Q: What does ωB97M-V//ωB97X-D3(BJ) give for the gas-phase ion-pair formation e⁻ + Te(NEt2)(OH) → Te(OH)⁻ + NEt2⁺ (rearranged) + e⁻ (remark: not checked against measurements)?
A: The thermochemical threshold at 0 K is 5.24 eV.

Task: estimate the optB88-vdW//rev-vdW-DF2 result for AlH2I* dissociation to AlHI* + H* on the (110) face of Al-terminated D0₂₃ (ZrAl3-type) ZrAl3 (remark: the same calculation in rev-vdW-DF2 missed its lab check).
Answer: reaction barrier measured from the adsorbed reactant 0.38 eV and apparent activation barrier, referenced to the gas-phase reactant -1.88 eV

Q: What does HSE06 on r2SCAN geometries give for heavily doped CdTe (F-43m) with 6.25% substitution of Te by N ([N] = 9.0×10²⁰ cm⁻³) (periodic array of neutral dopants, at the undoped r2SCAN+rVV10 lattice, no spin-orbit coupling) (remark: not checked against measurements)?
A: The E_VBM − E_F (pristine host, rigid bands, equal hole concentration) is 0.206 eV and the electronic density of states at E_F from the undoped band structure, held rigid with the same number of valence band holes is 6.9e+21 per eV per cm³.

Q: What does r2SCAN+rVV10//rev-vdW-DF2 give for the reaction H2* → 2 H* on Co/Si-terminated CoSi(100) precovered with 13.7 Si per nm² (1.17 nm² cell) (remark: not checked against measurements; the slab's lower magnetic state isn't used)?
A: The reaction energy with each species adsorbed separately is -1.03 eV.